Calculations on a complex of a carbon-for-aluminum substitution and a zirconium-for-aluminum substitution (CAl–ZrAl) in alpha-Al₂O₃ (R3̄c) (charge +1, spin 1/2, about C3 symmetry, nucleus: Al with 6 O at 1.77 to 2.21 Å, 3.0 Å from the atom with the most spin, mean of 3 alike) with PBEsol on HSE06 geometries (remark: this charge is never the stable one; the sign means little, as η is near 1) yield a ²⁷Al C_Q of -7.01 MHz.